amorphous oxide with a metal composition of In:Ga:Zn = 2:1:2, O atom (bonded to 1 In, 1 Ga and 1 Zn; 2.71 Å from the defect) at interstitial H (charge +1; as a hydroxyl; nearest metals Zn at 2.3 Å, Ga at 2.5 Å, Zn at 2.5 Å, In at 2.7 Å and Ga at 2.9 Å); LAK on r2SCAN geometries (remark: such values missed their lab check; a learned potential made the glass); ¹⁷O quadrupole coupling C_Q (eQV_zz/h) 4.26 MHz
zirconium carbide (ZrC) (space group Fm-3m), (210)-oriented surface, 15.8 Å thick slab, stepped cleavage, 4.71 × 10.54 Å surface cell, C atom 0.90 Å below the topmost atom; r2SCAN meta-GGA; Bader charge -1.93 e; shortest C-Zr interatomic distance 2.177 Å
the reaction Ru(Me-amd)2(CO)2* → Ru(CH3NC(CH3)NCH2)(Me-amd)(CO)2* + H* on Ru(0001) precovered with 4.4 C2H5 per nm², 1.59 nm² cell, Me-amd: N,N'-dimethylacetamidinate; rev-vdW-DF2 (remark: the layer rearranges into a higher form than its reference, and a lower one may exist; the search may have missed a lower arrangement of the layer); length of the breaking C-H bond in the transition state 1.49 Å; imaginary frequency of the transition state (magnitude, rigid slab) 974 1/cm; net atomic Bader charges summed over the adsorbate in the transition state -1.26 e; zero-point vibrational energy correction to the forward reaction barrier -0.17 eV
reaction ZrCp2Cl2* + H* → ZrCp2Cl* + HCl* on Si-terminated ZrSi2(021) (axes c < a < b); r2SCAN+rVV10//rev-vdW-DF2 (remark: the same calculation in rev-vdW-DF2 missed its lab check; a lower path, on which other bonds change too, may exist; the barrier may be far too high, as the path may not begin at the reactant's lowest pose); activation energy relative to the separately adsorbed reactants 2.00 eV
the aqueous cleavage of the Mo-O bond of MoO2(OH)-OMoO2OH (a cluster model of MoO3) by Cl⁻, 3 further explicit waters, etchant at 1 mol/L, a path on which the metal first binds the new group; r2SCAN-D4/SMD//B3LYP-D4 (remark: this method missed its lab check; the change with temperature is unreliable; the vibrations don't confirm a saddle; the metal has fewer neighbors than in many solids, so may react far more easily than its film; the metal may hold too few waters; ωB97M-V's barriers on metals are below measured ones; forms with a further bridge, which can be much lower, were left out); log10 of the Eyring rate constant per bond (s⁻¹) at 80 °C and 1 M etchant 8.5
titanium nitride (TiN) (space group Fm-3m), vacancy-mediated indium diffusion, substitutional on the N site, paired with V_N; r2SCAN meta-GGA; net Bader charge of the In atom in the transition state -0.60 e; transition-state indium magnetic moment 0 Bohr magnetons; relaxation volume ΔV<sub>rel</sub> at the transition state 25.4 Å3; shortest In–N separation in the transition-state geometry 2.33 Å; shortest In–Ti separation in the transition-state geometry 2.35 Å
bare Ge(100), with buckled dimers (p(2×2)), Al atom (in C4H10Al; bonded to 2 C, and to Ge of the surface) of reacted AlEt3 (split into C4H10Al (on Ge) and C2H5 (on Ge)), coverage 0.78 per nm²; PBEsol ΔSCF on r2SCAN+rVV10 geometries (remark: not checked against measurements; other products may be lower); Al 2p3/2 core-level shift relative to Al bonded to 3 C in gas-phase AlEt3 -1.17 eV
bare InP(110), band of the antisymmetric N-C stretch of CH3 bonded to N (one mode per cell) at the reacting site after the step SiMe3(NMe2) → SiMe3* + NMe2*, A<sub>cell</sub> = 1.5 nm²; r2SCAN+rVV10 (remark: not checked against measurements; the product may have lower forms); IR intensity per cell with the field normal to the surface 0.8 km/mol
P21/c ZrO<sub>2</sub> with 3.12% of the cations replaced by Mg and 6.25% by Nb, fully relaxed Zr<sub>29</sub>Nb<sub>2</sub>MgO<sub>64</sub> supercell, one special quasi-random structure; r2SCAN+rVV10 (remark: not checked against measurements); energy relative to the polar o-phase (Pca2_1) -32.7 meV per formula unit
a-Ga-Zn-O (cation ratio Ga:Zn = 5:1), O atom (bonded to 3 Ga at 1.80 to 2.25 Å), quenched structure 6, no defects; LAK on r2SCAN geometries (remark: such values missed their lab check; a learned potential made the glass); ¹⁷O quadrupole coupling C_Q (eQV_zz/h) 4.58 MHz
hydroxylated α-cristobalite SiO<sub>2</sub>(101) (single silanols, 4.9 OH/nm²), surface O atom (bonded to H and Si, and to La of the adsorbate; 0.2 Å below the adsorbate-free surface's top heavy atom) beside the adsorbed product of the step O-La(C5H5)2* + O3 → O-La(C5H5)(C5H5O3)* (earlier: LaCp3 binds at O-H and loses Cp as CpH), areal coverage of 0.61 per square nanometer; r2SCAN on r2SCAN+rVV10 geometries (remark: the product may have lower forms); Bader charge on O in the ground state -1.50 e; Bader atomic charge q(O) in the core-hole final state, hole charge counted -0.89 e
substitutional Zr on the Ti site in amorphous TiSi, site average; PBEsol on r2SCAN geometries (remark: not checked against measurements; a learned potential made the glass; sites were chosen for an easy hop of the host's atom); solute–vacancy binding energy for an adjacent Ti vacancy (positive = attraction) 0.20 eV; migration energy for exchange with a neighbouring Ti vacancy 1.04 eV; difference in vacancy-mediated diffusion activation energy from Ti self-diffusion, taken as barrier difference less vacancy binding energy -0.14 eV
P21/c ZrO<sub>2</sub> with 6.25% of the cations replaced by Ba and 12.5% by Nb, fully relaxed Zr<sub>26</sub>Nb<sub>4</sub>Ba<sub>2</sub>O<sub>64</sub> supercell, one special quasi-random structure; r2SCAN meta-GGA (remark: not checked against measurements); ε<sub>∞</sub> (mean) 5.00
a shorted capacitor of wurtzite Al0.67Sc0.33N (0001) between Ti-ended TiN(111) electrodes, 8 cation planes thick, ordered alloy with zigzag chains of the rarer cation, rock-salt TiN strained to fit the film, abrupt single-domain model, with Al in place of all the outermost cations at its top interface, polarized away from the top interface; PBEsol with a finer k-mesh on r2SCAN+rVV10 geometries (remark: the same calculation in HSE06 missed its lab check; the electrode is strained by up to 5.6%); φ<sub>Bn</sub> at the interface where P points from the electrode into the film 0.50 eV; electron injection barrier at the electrode to which the polarization points 1.55 eV; hole Schottky barrier height with polarization pointing away from the interface 2.51 eV; hole barrier height for polarization directed toward the interface 1.46 eV
a-Ga-Zn-O (cation ratio Ga:Zn = 1:2), O atom (neighbours Ga at 1.80 Å (which has 4 O), Zn at 1.90 Å (4 O), Zn at 1.98 Å (4 O); 3.23 Å from the defect) at an O vacancy holding one H (charge +1; as H on metal; the missing O was bonded to 2 Ga and 1 Zn; nearest metals Ga at 2.1 Å, Zn at 2.3 Å, Ga at 2.4 Å, Ga at 3.0 Å and Zn at 3.2 Å); LAK ΔSCF on r2SCAN geometries (remark: not checked against measurements; a learned potential made the glass; includes a lasting rearrangement of the glass; without the cell's charged background, about 0.2 eV higher per unit of positive charge); ΔE<sub>B</sub>(O 1s) with respect to the pristine-film O average -0.63 eV
In(CH<sub>3</sub>)<sub>2</sub>Cl + HCl → In(CH<sub>3</sub>)Cl<sub>2</sub> + CH<sub>4</sub> protolysis transition state in the gas phase, via the spin-singlet route; ωB97X-D3(BJ); In-C distance (breaking bond) 2.26 Å; In-C Mayer bond order (breaking bond) 0.71; H-Cl distance (breaking bond) 1.49 Å; H-Cl Mayer bond order (breaking bond) 0.56; incipient In–Cl bond distance 2.65 Å; forming-bond In-Cl Mayer BO 0.42